Simulation summary

Q: What does ωB97X-D3(BJ) give for the product complex of the gas-phase protolysis Ir(CH3O)2F4 + CH3OH → Ir(CH3O)3F3 + HF (quartet)?
A: The r(Ir–F) of the scissile bond is 3.70 Å, the Mayer bond index of the Ir-F bond that the reaction cleaves is 0.03, the r(H–O) of the scissile bond is 2.88 Å, the Mayer bond index of the H-O bond that the reaction cleaves is 0.00, the d(Ir–O) for the bond formed by the reaction is 1.87 Å and the Mayer bond order (MBO) of the Ir–O bond created during the reaction is 1.07.